With r2SCAN meta-GGA, we obtain for MgCu4P2 (R-3m) a density of 5.91 g/cm³, an energy above competing phases of 66 meV/atom, a cohesive energy of 3.64 eV/atom and a states at Fermi level of 0.15 per eV per atom.
Calculations on CuIn15Si7O36(SO4) (Pm) with r2SCANh yield a density of 4.83 g/cm³.
With r2SCAN meta-GGA, we obtain for Ba3SnSi2O8 (P-3m1) a density of 5.32 g/cm³ and a cohesive energy of 5.80 eV/atom.
Calculations on Ti3Mo2Tc2 (Cmcm) with r2SCAN meta-GGA yield a density of 8.32 g/cm³, an energy above competing phases of 56 meV/atom, a cohesive energy of 5.76 eV/atom and a states at Fermi level of 0.92 per eV per atom.
With DFT (PBEsol), we obtain for LaGa5Pb (P4/nmm) a density of 7.57 g/cm³, an energy above competing phases of 42 meV/atom and a states at Fermi level of 0.30 per eV per atom.
Calculations on Pr2TeSe2 (I-42d) with r2SCAN+rVV10 yield a density of 6.52 g/cm³.
With r2SCAN meta-GGA, we obtain for WAl3 (C2) (treated as non-magnetic) a density of 7.23 g/cm³, a cohesive energy of 4.76 eV/atom and a states at Fermi level of 0.348 per eV per atom.
With r2SCAN meta-GGA, we obtain for Ag2CuSeBr2 (Imm2) a density of 5.61 g/cm³, an energy above competing phases of 88 meV/atom, a cohesive energy of 2.75 eV/atom and a states at Fermi level of 0.61 per eV per atom.
Calculations on LiCoP2O7 (P21) with r2SCAN+U yield a density of 3.13 g/cm³ and an energy above competing phases of 6 meV/atom.
With r2SCAN meta-GGA, we obtain for MgPtIn (F-43m) a density of 8.79 g/cm³, an energy above competing phases of 13 meV/atom, a cohesive energy of 3.94 eV/atom and a states at Fermi level of 0.43 per eV per atom.
Calculations on Hg3(BO3)2 (R-3c) with r2SCAN meta-GGA yield a density of 7.77 g/cm³, an energy above competing phases of -21 meV/atom and a cohesive energy of 4.22 eV/atom.
Calculations on TbRhO3 (P21/m) with r2SCAN+rVV10 yield a density of 9.17 g/cm³ and an energy above competing phases of 27 meV/atom.
With r2SCAN meta-GGA, we obtain for Ni6BiSb5 (P-62m) a density of 9.26 g/cm³, an energy above competing phases of 9 meV/atom, a cohesive energy of 3.78 eV/atom and a states at Fermi level of 0.48 per eV per atom.
Calculations on Ca7Mg2N6 (C2/m) with r2SCAN+U yield a density of 2.93 g/cm³ and an energy above competing phases of 50 meV/atom.
With r2SCAN meta-GGA, we obtain for LiSrOF (Pnma) a density of 4.13 g/cm³, an energy above competing phases of 62 meV/atom and a cohesive energy of 4.79 eV/atom.
Calculations on RbZr3CoP2S2 (R-3m) with r2SCAN meta-GGA yield a density of 5.15 g/cm³, an energy above competing phases of -5 meV/atom, a cohesive energy of 5.43 eV/atom and a states at Fermi level of 0.20 per eV per atom.
Calculations on Ca5Au2Sb (I4/mcm) with r2SCAN meta-GGA yield a density of 5.15 g/cm³, an energy above competing phases of 27 meV/atom, a cohesive energy of 3.32 eV/atom and a states at Fermi level of 0.49 per eV per atom.
With r2SCAN+rVV10, we obtain for AlBPN (R3m) a density of 3.00 g/cm³, an energy above competing phases of 186 meV/atom and a cohesive energy of 5.50 eV/atom.
Calculations on LaSi2 (P4332) with r2SCAN meta-GGA yield a density of 4.86 g/cm³, an energy above competing phases of 205 meV/atom, a cohesive energy of 4.92 eV/atom and a states at Fermi level of 0.80 per eV per atom. Measurements on LaSi2 (tetragonal, ThSi2 type, I41/amd) find a density of 5 g/cm³.
Calculations on Pd4Zn3Si (Im-3m) with r2SCAN meta-GGA yield a density of 9.75 g/cm³, an energy above competing phases of 43 meV/atom, a cohesive energy of 3.71 eV/atom and a states at Fermi level of 0.34 per eV per atom.
Calculations on CdBeTe2 (I-42d) with r2SCAN+rVV10 yield a density of 5.63 g/cm³, an energy above competing phases of 18 meV/atom and a cohesive energy of 3.03 eV/atom.
With r2SCAN meta-GGA, we obtain for ordered TiGe0.5Si1.5 (C2221) a density of 4.84 g/cm³, an energy above competing phases of 65 meV/atom, a cohesive energy of 5.02 eV/atom and a states at Fermi level of 0.36 per eV per atom.
With r2SCAN+rVV10, we obtain for Pt3Ag2Au4 (C2/m) a density of 18.01 g/cm³, an energy above competing phases of 6 meV/atom, a cohesive energy of 4.48 eV/atom and a states at Fermi level of 0.37 per eV per atom.
Calculations on Sc8InSe3S9 (P-3m1) with r2SCAN meta-GGA yield a density of 3.25 g/cm³, an energy above competing phases of 85 meV/atom, a cohesive energy of 5.23 eV/atom and a states at Fermi level of 0.31 per eV per atom.
Calculations on LaNb4C4 (I4/m) with r2SCAN meta-GGA yield a density of 7.20 g/cm³, an energy above competing phases of 29 meV/atom, a cohesive energy of 7.26 eV/atom and a states at Fermi level of 0.42 per eV per atom.
Calculations on YRhZrRuTe2 (R3m) with DFT (PBEsol) yield a density of 8.33 g/cm³ and an energy above competing phases of 59 meV/atom.
With r2SCAN meta-GGA, we obtain for Ni2CuH3 (I4/mmm) a density of 7.87 g/cm³, an energy above competing phases of 67 meV/atom, a cohesive energy of 3.31 eV/atom and a states at Fermi level of 0.31 per eV per atom.
Calculations on Ni5Ga2SiB2 (P4/mbm) with r2SCAN meta-GGA yield a density of 7.80 g/cm³, a cohesive energy of 4.81 eV/atom and a states at Fermi level of 0.339 per eV per atom.
With r2SCAN meta-GGA, we obtain for BaTiO3 (Cmcm) a density of 4.31 g/cm³, an energy above competing phases of 62 meV/atom and a cohesive energy of 6.39 eV/atom. Measurements on BaTiO3 (tetragonal, P4mm) find a density of 6.08 g/cm³ (293 K).
With r2SCAN+rVV10, we obtain for Ag(BF4)F2 (C2/m) a density of 3.81 g/cm³, an energy above competing phases of 11 meV/atom and a cohesive energy of 3.93 eV/atom.
Calculations on K3BiS4 (I-43m) with r2SCAN+rVV10 yield a density of 3.34 g/cm³, an energy above competing phases of 113 meV/atom and a cohesive energy of 3.12 eV/atom.
Calculations on Ta3Cu2C2 (R-3m) with r2SCAN meta-GGA yield a density of 12.79 g/cm³, a cohesive energy of 7.02 eV/atom and a states at Fermi level of 0.464 per eV per atom.